DFT results

antipolar Pbca phase of ZrO2 with 6.25% Ti substitution on the cation sublattice, film constrained in plane to the (001) net of the polar phase, biaxially strained by -3%, own lowest-energy orientation, alloy modeled by one Zr30Ti2O64 SQS by r2SCAN+rVV10 (remark: not checked against measurements) → energy relative to the polar orthorhombic Pca2_1 film -81.0 meV per formula unit
non-polar Pbcn phase of Hf0.5Zr0.5O2 with 6.25% of the cations replaced by Ce, film constrained in plane to the (111) net of the polar phase, biaxially strained by +2%, own lowest-energy orientation, alloy modeled by one Hf15Zr15Ce2O64 SQS by r2SCAN+rVV10 (remark: not checked against measurements) → energy relative to the polar orthorhombic Pca2_1 film 61.5 meV per formula unit
Hf0.5Zr0.5O2:Ga (Pca2₁, 6.25% cation-site substitution, 1.56% of O sites vacant for charge balance), film constrained in plane to the (111) net of the polar phase, biaxially strained by 0%, own lowest-energy orientation, alloy modeled by one Hf15Zr15Ga2O63 SQS by LDA (remark: not checked against measurements) → energy relative to the polar orthorhombic Pca2_1 film 0.0 meV per formula unit
polar orthorhombic (Pca21) ZrO2 with Mg on 3.12% of the cation sites and compensating vacancies on 1.56% of the O sites, clamped to the polar phase's (111) plane at +1% biaxial strain, in its own lowest orientation, one quasi-random Zr31MgO63 cell by r2SCAN (remark: not checked against measurements) → energy relative to the polar orthorhombic Pca2_1 film 0.0 meV per formula unit
monoclinic ZrO2, space group P21/c, lattice-matched to the polar phase's (111) plane under +2% biaxial strain, in its own preferred orientation by energy by PBEsol (remark: not checked against measurements) → energy relative to the polar orthorhombic Pca2_1 film -21.0 meV per formula unit
ZrO2 in the tetragonal P42/nmc structure with Al replacing 6.25% of the cations, charge-balanced by vacancies on 1.56% of the O sites, film constrained in plane to the (001) net of the polar phase, biaxially strained by -2%, own lowest-energy orientation, alloy modeled by one Zr30Al2O63 SQS by r2SCAN+rVV10 (remark: this method missed its lab check) → energy relative to the polar orthorhombic Pca2_1 film -9.0 meV per formula unit
HfO2 in the polar orthorhombic phase (space group Pca2_1, No. 29) with uncompensated V_O on 3.12% of O sites, sharing the in-plane lattice of the polar phase's (111) film at -2% biaxial strain, in the orientation where its own energy is lowest, Hf32O62 computational cell by HSE06 on r2SCAN+rVV10 geometries (remark: not checked against measurements) → energy relative to the polar orthorhombic Pca2_1 film -0.4 meV per formula unit
tetragonal (P42/nmc) ZrO2 with Sc on 6.25% of the cation sites and compensating vacancies on 1.56% of the O sites, clamped to the polar phase's (001) plane at 0% biaxial strain, in its own lowest orientation, one quasi-random Zr30Sc2O63 cell by HSE06 on r2SCAN+rVV10 geometries (remark: the same calculation in r2SCAN+rVV10 missed its lab check) → energy relative to the polar orthorhombic Pca2_1 film 24.7 meV per formula unit
monoclinic Hf0.5Zr0.5O2, space group P21/c, doped with gadolinium (6.25% of cation sites) and containing 1.56% compensating oxygen vacancies, film constrained in plane to the (001) net of the polar phase, biaxially strained by -1%, own lowest-energy orientation, alloy modeled by one Hf15Zr15Gd2O63 SQS by r2SCAN+rVV10 (remark: not checked against measurements) → energy relative to the polar orthorhombic Pca2_1 film -11.3 meV per formula unit
m-HfO2 (space group P21/c) with uncompensated oxygen vacancies at 1.56% of oxygen sites, sharing the in-plane lattice of the polar phase's (001) film at +2% biaxial strain, in the orientation where its own energy is lowest, Hf32O63 computational cell by r2SCAN+rVV10 (remark: not checked against measurements) → energy relative to the polar orthorhombic Pca2_1 film -70.4 meV per formula unit
antipolar Pbca phase of HfO2 with Sr substituted on 3.12% of the cation sites and 1.56% of the O sites vacant for charge compensation, film constrained in plane to the (111) net of the polar phase, biaxially strained by -3%, own lowest-energy orientation, alloy modeled by one Hf31SrO63 SQS by HSE06 on r2SCAN+rVV10 geometries (remark: not checked against measurements) → energy relative to the polar orthorhombic Pca2_1 film -29.4 meV per formula unit
Pca2₁ Hf0.5Zr0.5O2, film constrained in plane to the (001) net of the polar phase, biaxially strained by -3%, own lowest-energy orientation, alloy modeled by one Hf16Zr16O64 SQS by HSE06 on r2SCAN+rVV10 geometries (remark: not checked against measurements) → energy relative to the polar orthorhombic Pca2_1 film -68.1 meV per formula unit
antipolar Pbca phase of ZrO2 with Sr substituted on 3.12% of the cation sites and 1.56% of the O sites vacant for charge compensation, film constrained in plane to the (111) net of the polar phase, biaxially strained by -3%, own lowest-energy orientation, alloy modeled by one Zr31SrO63 SQS by HSE06 on r2SCAN+rVV10 geometries (remark: not checked against measurements) → energy relative to the polar orthorhombic Pca2_1 film -21.9 meV per formula unit
polar orthorhombic (Pca21) HfO2 with Mg on 3.12% of the cation sites and compensating vacancies on 1.56% of the O sites, clamped to the polar phase's (111) plane at -1% biaxial strain, in its own lowest orientation, one quasi-random Hf31MgO63 cell by PBEsol (remark: not checked against measurements) → energy relative to the polar orthorhombic Pca2_1 film 0.0 meV per formula unit
non-polar Pbcn phase of HfO2 with 6.25% of the cations replaced by Si, film constrained in plane to the (001) net of the polar phase, biaxially strained by -1%, own lowest-energy orientation, alloy modeled by one Hf30Si2O64 SQS by r2SCAN+rVV10 (remark: not checked against measurements) → energy relative to the polar orthorhombic Pca2_1 film 34.6 meV per formula unit
Hf0.5Zr0.5O2 in the tetragonal P42/nmc structure with Mg replacing 3.12% of the cations, charge-balanced by vacancies on 1.56% of the O sites, film constrained in plane to the (111) net of the polar phase, biaxially strained by -1%, own lowest-energy orientation, alloy modeled by one Zr16Hf15MgO63 SQS by r2SCAN+rVV10 (remark: this method missed its lab check; the tetragonal cell is distorted, and is tetragonal only on average) → energy relative to the polar orthorhombic Pca2_1 film 31.6 meV per formula unit
HfO2 in the tetragonal P42/nmc structure with Ca replacing 3.12% of the cations, charge-balanced by vacancies on 1.56% of the O sites, film constrained in plane to the (111) net of the polar phase, biaxially strained by 0%, own lowest-energy orientation, alloy modeled by one Hf31CaO63 SQS by r2SCAN+rVV10 (remark: this method missed its lab check; the tetragonal cell is distorted, and is tetragonal only on average) → energy relative to the polar orthorhombic Pca2_1 film 53.5 meV per formula unit
antipolar Pbca phase of HfO2 with 6.25% Ti substitution on the cation sublattice, film constrained in plane to the (111) net of the polar phase, biaxially strained by 0%, own lowest-energy orientation, alloy modeled by one Hf30Ti2O64 SQS by HSE06 on r2SCAN+rVV10 geometries (remark: not checked against measurements) → energy relative to the polar orthorhombic Pca2_1 film -10.4 meV per formula unit
orthorhombic antipolar ZrO2 (space group No. 61, Pbca) containing yttrium on 6.25% and niobium on 6.25% of its cation sites, film constrained in plane to the (001) net of the polar phase, biaxially strained by -2%, own lowest-energy orientation, alloy modeled by one Zr28Y2Nb2O64 SQS by HSE06 on r2SCAN+rVV10 geometries (remark: not checked against measurements) → energy relative to the polar orthorhombic Pca2_1 film -30.7 meV per formula unit
antipolar orthorhombic (Pbca) ZrO2 with Ca on 3.12% of the cation sites and compensating vacancies on 1.56% of the O sites, clamped to the polar phase's (001) plane at -3% biaxial strain, in its own lowest orientation, one quasi-random Zr31CaO63 cell by HSE06 on r2SCAN+rVV10 geometries (remark: not checked against measurements) → energy relative to the polar orthorhombic Pca2_1 film -73.1 meV per formula unit
Hf0.5Zr0.5O2:Ca (Pca2₁, 3.12% cation-site substitution, 1.56% of O sites vacant for charge balance), film constrained in plane to the (001) net of the polar phase, biaxially strained by -3%, own lowest-energy orientation, alloy modeled by one Zr16Hf15CaO63 SQS by r2SCAN (remark: not checked against measurements) → energy relative to the polar orthorhombic Pca2_1 film -60.2 meV per formula unit
HfO2 in the tetragonal P42/nmc structure with Al replacing 6.25% of the cations, charge-balanced by vacancies on 1.56% of the O sites, film constrained in plane to the (001) net of the polar phase, biaxially strained by -3%, own lowest-energy orientation, alloy modeled by one Hf30Al2O63 SQS by r2SCAN+rVV10 (remark: this method missed its lab check; the tetragonal cell is distorted, and is tetragonal only on average) → energy relative to the polar orthorhombic Pca2_1 film -3.2 meV per formula unit
tetragonal polymorph of ZrO2 (P42/nmc) with silicon replacing 6.25% of the host cations, film constrained in plane to the (111) net of the polar phase, biaxially strained by -1%, own lowest-energy orientation, alloy modeled by one Zr30Si2O64 SQS by r2SCAN+rVV10 (remark: this method missed its lab check) → energy relative to the polar orthorhombic Pca2_1 film -50.3 meV per formula unit
antipolar Pbca phase of Hf0.5Zr0.5O2 with 6.25% Ge substitution on the cation sublattice, film constrained in plane to the (111) net of the polar phase, biaxially strained by -2%, own lowest-energy orientation, alloy modeled by one Hf15Zr15Ge2O64 SQS by r2SCAN+rVV10 (remark: not checked against measurements) → energy relative to the polar orthorhombic Pca2_1 film -12.1 meV per formula unit
monoclinic ZrO2, space group P21/c, doped with yttrium (6.25% of cation sites) and containing 1.56% compensating oxygen vacancies, film constrained in plane to the (001) net of the polar phase, biaxially strained by +2%, own lowest-energy orientation, alloy modeled by one Zr30Y2O63 SQS by r2SCAN (remark: not checked against measurements) → energy relative to the polar orthorhombic Pca2_1 film -73.1 meV per formula unit
tetragonal (P42/nmc) ZrO2 with Gd on 6.25% of the cation sites and compensating vacancies on 1.56% of the O sites, clamped to the polar phase's (111) plane at -1% biaxial strain, in its own lowest orientation, one quasi-random Zr30Gd2O63 cell by r2SCAN (remark: the same calculation in r2SCAN+rVV10 missed its lab check) → energy relative to the polar orthorhombic Pca2_1 film 3.1 meV per formula unit
HfO2:Sc (Pca2₁, 6.25% cation-site substitution, 1.56% of O sites vacant for charge balance), film constrained in plane to the (001) net of the polar phase, biaxially strained by -3%, own lowest-energy orientation, alloy modeled by one Hf30Sc2O63 SQS by LDA (remark: not checked against measurements) → energy relative to the polar orthorhombic Pca2_1 film -64.2 meV per formula unit
antipolar Pbca phase of HfO2 with 6.25% Ce substitution on the cation sublattice, film constrained in plane to the (111) net of the polar phase, biaxially strained by 0%, own lowest-energy orientation, alloy modeled by one Hf30Ce2O64 SQS by PBEsol (remark: not checked against measurements) → energy relative to the polar orthorhombic Pca2_1 film -11.6 meV per formula unit
tetragonal (P42/nmc) Hf0.5Zr0.5O2 with Y on 6.25% of the cation sites and compensating vacancies on 1.56% of the O sites, clamped to the polar phase's (001) plane at +1% biaxial strain, in its own lowest orientation, one quasi-random Hf15Zr15Y2O63 cell by LDA (remark: the same calculation in r2SCAN+rVV10 missed its lab check; the tetragonal cell is distorted, and is tetragonal only on average) → energy relative to the polar orthorhombic Pca2_1 film 26.9 meV per formula unit
Ba:HfO2 in the non-polar Pbcn phase, with Ba on 3.12% of cation sites and compensating V_O on 1.56% of O sites, film constrained in plane to the (111) net of the polar phase, biaxially strained by +3%, own lowest-energy orientation, alloy modeled by one Hf31BaO63 SQS by r2SCAN+rVV10 (remark: not checked against measurements) → energy relative to the polar orthorhombic Pca2_1 film 27.7 meV per formula unit
antipolar orthorhombic (Pbca) Hf0.5Zr0.5O2 with Al on 6.25% of the cation sites and compensating vacancies on 1.56% of the O sites, clamped to the polar phase's (111) plane at -1% biaxial strain, in its own lowest orientation, one quasi-random Hf15Zr15Al2O63 cell by PBEsol (remark: not checked against measurements) → energy relative to the polar orthorhombic Pca2_1 film -0.5 meV per formula unit
antipolar orthorhombic (Pbca) ZrO2 with Ba on 3.12% of the cation sites and compensating vacancies on 1.56% of the O sites, clamped to the polar phase's (001) plane at +3% biaxial strain, in its own lowest orientation, one quasi-random Zr31BaO63 cell by HSE06 on r2SCAN+rVV10 geometries (remark: not checked against measurements) → energy relative to the polar orthorhombic Pca2_1 film -19.3 meV per formula unit